Calculated properties

Within DFT (PBE), MoHfC₂ (P3̄m1) (lattice parameters set to MoVC₂ values) is found to have a D(E) averaged from about 0.2 eV below to about 0.2 eV above E_F of 0.647 states/eV per atom and a mean Fermi velocity ⟨v_F⟩ of 3.216 10⁵ m/s.